First-principles data

Task: estimate the LDA result for AuGaSb (P4/nmm).
Answer: DOS at EF 0.514 states/eV per atom

Task: estimate the PBE result for AlGaNAs (Pmm2) (cell parameters taken from GaAlNP).
Answer: DOS at EF 0.149 states/eV per atom and avg. Fermi velocity vF 3.347 10⁵ m/s

Task: estimate the PBE result for AlInCu₂Au₂ (P6̄m2).
Answer: DOS at EF 0.198 states/eV per atom

Q: What does RPBE give for CrNb₃N₄ (Imm2) (-0.5% (010) biaxial strain)?
A: The DOS at EF is 0.360 states/eV per atom.

Task: estimate the TPSS result for PbSiGe₂ (P3m1) (at p = 1.5 GPa).
Answer: DOS at EF 0.211 states/eV per atom and avg. Fermi velocity vF 4.458 10⁵ m/s

Q: What does PBE give for a 2D slab of WTeO₆?
A: The DOS at EF is 0.217 states/eV per atom.

Task: estimate the PBE result for WRuSi (P-62m).
Answer: DOS at EF 1.135 states/eV per atom

Task: estimate the PBE result for NiIrSr₂O₆ (I4/m) (at p = 12 GPa) (remark: doubtful).
Answer: DOS at EF 0.209 states/eV per atom and electron spin polarization in an energy window around EF 32.99 %

Task: estimate the PBE result for L12 InPt₃ (Pm3̄m).
Answer: DOS at EF 0.862 states/eV per atom and avg. Fermi velocity vF 3.723 10⁵ m/s

Q: What does r2SCAN give for Co₂Ta (Fd3̄m)?
A: The DOS at EF is 0.688 states/eV per atom, the electron spin polarization in an energy window around EF is 33.98 % and the maximum spin magnetic moment on a single atom is 1.391 Bohr magnetons.

Q: What does r2SCAN give for CoSi (Pmmn)?
A: The DOS at EF is 0.348 states/eV per atom, the avg. Fermi velocity vF is 4.293 10⁵ m/s, the electron spin polarization in an energy window around EF is -13.49 % and the maximum spin magnetic moment on a single atom is 0.620 Bohr magnetons.

Task: estimate the PBEsol result for Bi₂Cd₃Pd₃ (Pm).
Answer: DOS at EF 0.444 states/eV per atom

Task: estimate the LDA result for YB₅C (P4mm).
Answer: DOS at EF 0.257 states/eV per atom

Task: estimate the r2SCAN result for Sn₂CoAu₅ (Pmm2) (at p = 2.5 GPa).
Answer: DOS at EF 0.304 states/eV per atom, electron spin polarization in an energy window around EF -4.89 % and maximum spin magnetic moment on a single atom 1.905 Bohr magnetons

Task: estimate the LDA result for V₂CO (R3̄m) (at p = 3 GPa).
Answer: DOS at EF 0.492 states/eV per atom and avg. Fermi velocity vF 4.496 10⁵ m/s

Task: estimate the PBE result for VSc (R3̄m) (remark: doubtful).
Answer: DOS at EF 1.510 states/eV per atom and avg. Fermi velocity vF 3.041 10⁵ m/s